Computed values

When Zr$_2$InAl (No. 123) is calculated with DFT-HSE06, the elastic tensor component C$_{13}$ is 65.06 GPa, the elastic tensor component C$_{33}$ is 169.0 GPa, the elastic tensor component C$_{44}$ is 84.18 GPa, the ν$_{VRH}$ is 0.262, the longitudinal acoustic velocity (polycrystalline average) is 5.253 km/s and the v$_t$ (polycrystal) is 2.983 km/s.
We ran DFT-PBEsol on In2Al3As5 (R3m) and found that its elastic tensor component C$_{13}$ is 35.63 GPa, its elastic tensor component C$_{33}$ is 125.0 GPa, its elastic tensor component C$_{44}$ is 29.30 GPa, its ν$_{VRH}$ is 0.280, its empirically predicted hardness H$_V$ is 5.049 GPa and its longitudinal acoustic velocity (polycrystalline average) is 4.888 km/s.
When LaSc2Ni (P4/mmm) is calculated with DFT-PBEsol, the elastic tensor component C$_{13}$ is 38.20 GPa, the elastic tensor component C$_{33}$ is 78.95 GPa, the elastic tensor component C$_{44}$ is 33.46 GPa, the Drude plasma energy ħω_p averaged over directions is 4.597 eV, the intraband plasma energy for polarisation parallel to the basal plane is 5.261 eV and the c-axis Drude plasma frequency is 2.838 eV.
When LaNiZnAl (R3m) is calculated with DFT-PBEsol, the elastic tensor component C$_{13}$ is 57.80 GPa, the elastic tensor component C$_{33}$ is 86.21 GPa, the elastic tensor component C$_{44}$ is 25.51 GPa, the Drude plasma energy ħω_p averaged over directions is 3.790 eV, the intraband plasma energy for polarisation parallel to the basal plane is 4.118 eV and the c-axis Drude plasma frequency is 3.029 eV.
When KLaSnF$_6$ (No. 143) is calculated with DFT-HSE06, the elastic tensor component C$_{13}$ is 25.84 GPa, the elastic tensor component C$_{33}$ is 100.3 GPa, the elastic tensor component C$_{44}$ is 22.54 GPa, the ν$_{VRH}$ is 0.293, the longitudinal acoustic velocity (polycrystalline average) is 3.787 km/s and the v$_t$ (polycrystal) is 2.049 km/s.
When NbAu$_3$ (No. 123) is calculated with DFT-HSE06, the elastic tensor component C$_{13}$ is 144.6 GPa, the elastic tensor component C$_{33}$ is 208.2 GPa, the elastic tensor component C$_{44}$ is 65.19 GPa, the ν$_{VRH}$ is 0.373, the longitudinal acoustic velocity (polycrystalline average) is 3.726 km/s and the v$_t$ (polycrystal) is 1.678 km/s.
When YTiN2 (R-3m) is calculated with DFT-PBEsol, the elastic tensor component C$_{13}$ is 134.0 GPa, the elastic tensor component C$_{33}$ is 454.4 GPa, the elastic tensor component C$_{44}$ is 176.8 GPa, the Drude plasma energy ħω_p averaged over directions is 5.453 eV, the intraband plasma energy for polarisation parallel to the basal plane is 5.232 eV and the c-axis Drude plasma frequency is 5.870 eV.
When ZrAuAl (No. 187) is calculated with DFT-HSE06, the elastic tensor component C$_{13}$ is 91.49 GPa, the elastic tensor component C$_{33}$ is 169.2 GPa, the elastic tensor component C$_{44}$ is 78.37 GPa, the ν$_{VRH}$ is 0.270, the longitudinal acoustic velocity (polycrystalline average) is 4.970 km/s and the v$_t$ (polycrystal) is 2.789 km/s.
When NaBeAs (No. 129) is calculated with DFT-PBEsol, the elastic tensor component C$_{13}$ is 22.58 GPa, the elastic tensor component C$_{33}$ is 68.55 GPa, the elastic tensor component C$_{44}$ is 30.60 GPa, the ν$_{VRH}$ is 0.225, the longitudinal acoustic velocity (polycrystalline average) is 5.107 km/s and the v$_t$ (polycrystal) is 3.042 km/s.
We ran DFT-PBEsol on Na2ScO6Br (R-3) and found that its elastic tensor component C$_{13}$ is 76.39 GPa, its elastic tensor component C$_{33}$ is 209.3 GPa, its elastic tensor component C$_{44}$ is 68.88 GPa, its ν$_{VRH}$ is 0.262, its longitudinal acoustic velocity (polycrystalline average) is 7.463 km/s and its v$_t$ (polycrystal) is 4.239 km/s.
We ran DFT-PBEsol on WRu$_2$Co (No. 123) and found that its elastic tensor component C$_{13}$ is 264.0 GPa, its elastic tensor component C$_{33}$ is 469.5 GPa, its elastic tensor component C$_{44}$ is 235.4 GPa, its Drude plasma energy ħω_p averaged over directions is 5.859 eV, its intraband plasma energy for polarisation parallel to the basal plane is 5.992 eV and its c-axis Drude plasma frequency is 5.582 eV.
We ran DFT-HSE06 on VPdGa$_2$ (No. 123) and found that its elastic tensor component C$_{13}$ is 141.3 GPa, its elastic tensor component C$_{33}$ is 208.1 GPa, its elastic tensor component C$_{44}$ is 79.18 GPa, its ν$_{VRH}$ is 0.335, its longitudinal acoustic velocity (polycrystalline average) is 5.316 km/s and its v$_t$ (polycrystal) is 2.648 km/s.
When CdLaAg$_2$ (No. 166) is calculated with DFT-HSE06, the elastic tensor component C$_{13}$ is 49.59 GPa, the elastic tensor component C$_{33}$ is 51.85 GPa, the elastic tensor component C$_{44}$ is 18.80 GPa, the ν$_{VRH}$ is 0.364, the longitudinal acoustic velocity (polycrystalline average) is 3.111 km/s and the v$_t$ (polycrystal) is 1.438 km/s.
When ReFePd (No. 156) is calculated with DFT-PBEsol (remark: not the ground state; doubtful), the elastic tensor component C$_{13}$ is 137.1 GPa, the elastic tensor component C$_{33}$ is 507.2 GPa, the elastic tensor component C$_{44}$ is 102.6 GPa, the ν$_{VRH}$ is 0.300, the longitudinal acoustic velocity (polycrystalline average) is 5.590 km/s and the v$_t$ (polycrystal) is 2.985 km/s.
When K$_2$InH$_5$ (No. 123) is calculated with PBEsol+D3(BJ), the elastic tensor component C$_{13}$ is 11.18 GPa, the elastic tensor component C$_{33}$ is 72.49 GPa, the elastic tensor component C$_{44}$ is 13.98 GPa, the ν$_{VRH}$ is 0.238, the longitudinal acoustic velocity (polycrystalline average) is 3.822 km/s and the v$_t$ (polycrystal) is 2.242 km/s.
We ran DFT-PBEsol on CaCu$_2$SiS$_4$ (No. 121) and found that its elastic tensor component C$_{13}$ is 64.51 GPa, its elastic tensor component C$_{33}$ is 60.82 GPa, its elastic tensor component C$_{44}$ is 24.69 GPa, its ν$_{VRH}$ is 0.392, its longitudinal acoustic velocity (polycrystalline average) is 5.088 km/s and its v$_t$ (polycrystal) is 2.144 km/s.
When TiSiC2 (R3m) is calculated with DFT-PBEsol, the elastic tensor component C$_{13}$ is 101.6 GPa, the elastic tensor component C$_{33}$ is 372.1 GPa, the elastic tensor component C$_{44}$ is 24.09 GPa, the ν$_{VRH}$ is 0.347, the longitudinal acoustic velocity (polycrystalline average) is 8.764 km/s and the v$_t$ (polycrystal) is 4.243 km/s.
When TaCrSiC$_3$ (No. 156) is calculated with DFT-PBEsol, the elastic tensor component C$_{13}$ is 121.1 GPa, the elastic tensor component C$_{33}$ is 338.2 GPa, the elastic tensor component C$_{44}$ is 37.62 GPa, the largest local spin magnetic moment μ$_{spin}$ is 1.256 μ_B, the ν$_{VRH}$ is 0.340 and the longitudinal acoustic velocity (polycrystalline average) is 6.593 km/s.
We ran DFT-PBEsol on Rb$_3$AgBr$_2$ (No. 139) and found that its elastic tensor component C$_{13}$ is 3.35 GPa, its elastic tensor component C$_{33}$ is 27.55 GPa, its elastic tensor component C$_{44}$ is 3.15 GPa, its ν$_{VRH}$ is 0.292, its longitudinal acoustic velocity (polycrystalline average) is 2.328 km/s and its v$_t$ (polycrystal) is 1.262 km/s.
When GdCuMnGe$_2$ (No. 119) is calculated with DFT-HSE06, the elastic tensor component C$_{13}$ is 60.18 GPa, the elastic tensor component C$_{33}$ is 154.9 GPa, the elastic tensor component C$_{44}$ is 59.50 GPa, the largest local spin magnetic moment μ$_{spin}$ is 7.150 μ_B, the ν$_{VRH}$ is 0.241 and the longitudinal acoustic velocity (polycrystalline average) is 4.622 km/s.
We ran DFT-r2SCAN on In5P4As (I-4m2) and found that its elastic tensor component C$_{13}$ is 51.64 GPa, its elastic tensor component C$_{33}$ is 94.78 GPa, its elastic tensor component C$_{44}$ is 44.47 GPa, its ν$_{VRH}$ is 0.284, its empirically predicted hardness H$_V$ is 5.049 GPa and its longitudinal acoustic velocity (polycrystalline average) is 4.760 km/s.
When CdAlPS (No. 160) is calculated with DFT (LDA), the elastic tensor component C$_{13}$ is 51.22 GPa, the elastic tensor component C$_{33}$ is 147.6 GPa, the elastic tensor component C$_{44}$ is 28.05 GPa, the ν$_{VRH}$ is 0.320, the longitudinal acoustic velocity (polycrystalline average) is 5.606 km/s and the v$_t$ (polycrystal) is 2.882 km/s.
We ran DFT-PBEsol on LiScTe$_2$ (No. 164) and found that its elastic tensor component C$_{13}$ is 18.75 GPa, its elastic tensor component C$_{33}$ is 63.06 GPa, its elastic tensor component C$_{44}$ is 28.57 GPa, its ν$_{VRH}$ is 0.214, its longitudinal acoustic velocity (polycrystalline average) is 3.826 km/s and its v$_t$ (polycrystal) is 2.307 km/s.
When Sr$_3$Ga$_2$O$_6$ (No. 139) is calculated with DFT-PBEsol, the elastic tensor component C$_{13}$ is 64.47 GPa, the elastic tensor component C$_{33}$ is 215.7 GPa, the elastic tensor component C$_{44}$ is 58.60 GPa and the ν$_{VRH}$ is 0.299.
When Ag$_3$Cu (No. 139) is calculated with DFT-HSE06, the elastic tensor component C$_{13}$ is 83.23 GPa, the elastic tensor component C$_{33}$ is 115.5 GPa, the elastic tensor component C$_{44}$ is 43.50 GPa and the ν$_{VRH}$ is 0.374.
When MnCoAl (No. 129) is calculated with DFT-PBEsol, the elastic tensor component C$_{13}$ is 166.2 GPa, the elastic tensor component C$_{33}$ is 265.4 GPa, the elastic tensor component C$_{44}$ is 174.8 GPa, the largest local spin magnetic moment μ$_{spin}$ is 1.396 μ_B, the ν$_{VRH}$ is 0.253 and the longitudinal acoustic velocity (polycrystalline average) is 7.287 km/s.
We ran DFT-PBEsol on PdCuO2 (R-3m) and found that its elastic tensor component C$_{13}$ is 149.6 GPa, its elastic tensor component C$_{33}$ is 515.0 GPa, its elastic tensor component C$_{44}$ is 36.27 GPa, its ν$_{VRH}$ is 0.379, its longitudinal acoustic velocity (polycrystalline average) is 5.629 km/s and its v$_t$ (polycrystal) is 2.483 km/s.
When TiRuO3 (R-3) is calculated with DFT-HSE06, the elastic tensor component C$_{13}$ is 186.4 GPa, the elastic tensor component C$_{33}$ is 268.6 GPa, the elastic tensor component C$_{44}$ is 128.6 GPa, the ν$_{VRH}$ is 0.336, the longitudinal acoustic velocity (polycrystalline average) is 7.466 km/s and the v$_t$ (polycrystal) is 3.713 km/s.
When Na2CdSe2 (P3m1) is calculated with DFT-PBEsol, the elastic tensor component C$_{13}$ is 17.53 GPa, the elastic tensor component C$_{33}$ is 34.19 GPa, the elastic tensor component C$_{44}$ is 14.79 GPa, the ν$_{VRH}$ is 0.291, the longitudinal acoustic velocity (polycrystalline average) is 3.367 km/s and the v$_t$ (polycrystal) is 1.828 km/s.
When ScInSe$_2$ (No. 194) is calculated with DFT-HSE06, the elastic tensor component C$_{13}$ is 25.32 GPa, the elastic tensor component C$_{33}$ is 92.41 GPa, the elastic tensor component C$_{44}$ is 23.95 GPa, the ν$_{VRH}$ is 0.251, the longitudinal acoustic velocity (polycrystalline average) is 3.918 km/s and the v$_t$ (polycrystal) is 2.261 km/s.
When BaAg2Sn (R-3m) is calculated with DFT-PBEsol, the elastic tensor component C$_{13}$ is 21.02 GPa, the elastic tensor component C$_{33}$ is 54.46 GPa, the elastic tensor component C$_{44}$ is 14.73 GPa, the Drude plasma energy ħω_p averaged over directions is 4.167 eV, the intraband plasma energy for polarisation parallel to the basal plane is 4.798 eV and the c-axis Drude plasma frequency is 2.457 eV.
When YAuTe$_2$ (No. 166) is calculated with DFT-PBEsol, the elastic tensor component C$_{13}$ is 39.96 GPa, the elastic tensor component C$_{33}$ is 146.8 GPa, the elastic tensor component C$_{44}$ is 1.46 GPa and the ν$_{VRH}$ is 0.423.